First-principles data

We ran G0W0 with the Bethe-Salpeter equation (from r2SCAN) on o-HfO₂ [Pca2₁] (remark: estimated for the indirect exciton, with the direct one at 6.08 eV) and found that its theoretical optical band gap (G0W0-BSE) is 5.81 eV. When HfO2 (phase not stated) is measured, the band gap is 5.6 eV (approximate, gate dielectric). We ran G0W0 with the Bethe-Salpeter equation (from r2SCAN) on Ba₂HfO₄ (barium hafnium oxide) [I4/mmm] (remark: estimated for the indirect exciton, with the direct one at 5.17 eV) and found that its theoretical optical band gap (G0W0-BSE) is 4.97 eV.